Computed values

RPBE//rev-vdW-DF2 predicts that W(110) with adsorbed AlHBr (remark: the same calculation in rev-vdW-DF2 missed its lab check; some starts fell apart, so it may be short-lived) has a ΔE_f vs. Al(s) and HBr(g) of -2.68 eV. r2SCAN+rVV10//rev-vdW-DF2 gives CH₃N(CH₃)CCH₂ on Al/Ni-terminated NiAl(110) (remark: the same calculation in rev-vdW-DF2 missed its lab check) an energy of formation from CH₄(g), NH₃(g) and H₂(g) of 4.21 eV. optB88-vdW//rev-vdW-DF2 predicts that Ru(101̄5) with adsorbed CH₃C(CH)CH₂ (remark: the same calculation in rev-vdW-DF2 missed its lab check) has an E_f (vs. CH₄(g), H₂(g)) of 2.39 eV. RPBE//rev-vdW-DF2 gives (110)-oriented γ-TiAl with Al(CH₃CH(CH₂)CH₃)3I adsorbed on its Al-terminated surface (remark: the same calculation in rev-vdW-DF2 missed its lab check) a formation energy (reference phases: Al(s), CH₄(g), HI(g), H₂(g)) of 8.72 eV. HSE06 hybrid DFT predicts that interstitial oxygen in amorphous indium gallium zinc oxide (In:Ga:Zn = 1:4:1) (at a site where it rests at charge 0 as a peroxide ion, with O bonded to Ga at 1.96 Å, In at 2.28 Å, and O bonded to Ga at 1.97 Å, Ga at 2.11 Å, Fermi level at the conduction band minimum, against ½O2) (remark: a learned potential made the glass; not checked against measurements, and a related check on crystals missed; a single hole may be bound too weakly; one site in one model) has a defect formation energy, q = -1 of 0.42 eV. r2SCAN meta-GGA gives interstitial Cl in amorphous Ga-Zn oxide (Ga:Zn = 1:5) (at a site where it rests at charge -1 as a chloride ion, with Cl bonded to Zn at 2.36 Å, Zn at 2.60 Å, Zn at 2.82 Å, Fermi level at the conduction band minimum, against ½Cl2) (remark: a learned potential made the glass; not checked against measurements; one site in one model) a defect formation energy, q = -1 of -0.94 eV. rev-vdW-DF2 gives Rh(CH3C(O)CHC(CH2)O)(acac)2 adsorbed on Rh(111) (acac: acetylacetonate) (remark: this method missed its lab check) a formation energy (reference phases: Rh(s), CH₄(g), H₂O(g), H₂(g)) of 13.60 eV. HSE06 hybrid DFT gives interstitial O near the interface of amorphous HfO2 on amorphous InGaZnO4 (1.4 Å into the amorphous InGaZnO4 from interface 1, bonded to 1 O at charge +2, bonded to 1 Ga + 3 Zn at charge -2, Fermi level at the VBM of amorphous InGaZnO4, against O2 molecules) (remark: one site in one model; not checked against measurements) a formation energy (q = +1) of -0.29 eV.